First-principles data

Calculations on TlGaMo2O8 (P-3m1, No. 164) with HSE yield a computed least direct gap of 5.35 eV.
Calculations on Sr2PbV2O8 (R3m) with HSE yield a computed least direct gap of 4.93 eV.
Calculations on S (R-3, No. 148) with HSE yield a computed least direct gap of 3.05 eV.
With HSE, we obtain for UB2O6 (C2/c) a computed least direct gap of 4.77 eV.